Calculated properties

We ran PET-OMat-S (machine-learned potential) on W2IrRh [I4/mmm] and found that its V/N is 15 A^3/atom.
When a Nb-for-Zr substitution in Ti4Zr2C5 (titanium zirconium carbide) [C2/m] (1/6 substitution) is calculated with HSE06 (remark: doubtful: it includes the strain energy of another functional's geometry), the substitution energy E_sub is 0.8 eV.
We ran LDA on YCuMnTe3 (yttrium copper manganese telluride) [Cmcm] (remark: doubtful: it includes the strain energy of another functional's geometry) and found that its formation energy per atom is -0.5 eV atom⁻¹.
When Br substituting for Se (site 2 of 2) in Mo4SSe2Te5 [Cm] (1 in 4) is calculated with r2SCAN+rVV10, the substitution energy E_sub is 0.9 eV.